Computed values

HSE06 run on 4H-silicon carbide, rhodium interstitial (Rh_i), 4H polytype, charge 0, spin 1/2, about C1 symmetry, nucleus: C with 4 Si at 1.86 to 1.89 Å, 2.74 Å from the atom with the most spin finished: smallest-magnitude principal component of the carbon-13 HFC tensor = 13.9 MHz, principal ¹³C hyperfine coupling constant of intermediate magnitude = 14.1 MHz, principal ¹³C hyperfine coupling constant of largest magnitude = 21.7 MHz, core-polarization contribution to the ¹³C isotropic hyperfine coupling constant = -2.22 MHz